spin-polarised G₀W₀@r²SCAN (with PBEsol+U's spin-orbit coupling added) gives CrO(OH) [R3m] a conduction band edge spin splitting (r2SCAN+G0W0 with SOC) of 0.00 eV, a QP gap Eg (G0W0/r2SCAN, with spin-orbit interaction) of 4.31 eV and an E(lowest empty d) − E_CBM (G₀W₀/r²SCAN + SOC) of 0.00 eV.

spin-polarised G₀W₀@r²SCAN (with PBE+U's spin-orbit coupling added) gives γ-FeO2H [Cmc2_1] a conduction band edge spin splitting (r2SCAN+G0W0 with SOC) of 0.00 eV, a QP gap Eg (G0W0/r2SCAN, with spin-orbit interaction) of 2.77 eV and an E(lowest empty d) − E_CBM (G₀W₀/r²SCAN + SOC) of 0.00 eV.

spin-polarised G₀W₀@r²SCAN (with PBEsol+U's spin-orbit coupling added) gives HfMnSr2O6 [I4/m] a conduction band edge spin splitting (r2SCAN+G0W0 with SOC) of 0.00 eV, a QP gap Eg (G0W0/r2SCAN, with spin-orbit interaction) of 3.71 eV and an E(lowest empty d) − E_CBM (G₀W₀/r²SCAN + SOC) of 0.00 eV.